Simulation summary

- indium gallium zinc oxide (InGaZnO<sub>4</sub>) [P2/m, monoclinic], Sn–vacancy defect pair (Sn<sub>In</sub>–v<sub>Ga</sub>), row-ordered Ga/Zn, charge state -2, at the In site coordinated by 6 O (2.17–2.23 Å): DFT-r2SCAN (remark: such values missed their lab check, which had only other elements) initial-state contribution to the Zn 2p XPS binding-energy shift from the pristine crystal, averaged over 2 atoms 2.9 Å from the defect centre -0.82 eV, Ga 2p XPS binding energy shift from the pristine host (initial-state approximation, one atom 4.0 Å away from the defect center) -1.16 eV, initial-state contribution to the Zn 2p XPS binding-energy shift from the pristine crystal, averaged over 2 atoms 4.6 Å from the defect centre -1.04 eV
- wurtzite ZnO [P63mc], Si on Zn's site, charge +2: DFT-r2SCAN (remark: such values missed their lab check, which had only other elements) initial-state contribution to the Zn 2p XPS binding-energy shift from the pristine crystal, averaged over 3 atoms 3.2 Å from the defect centre 1.08 eV, initial-state contribution to the Zn 2p XPS binding-energy shift from the pristine crystal, averaged over 9 atoms 3.3 Å from the defect centre 1.08 eV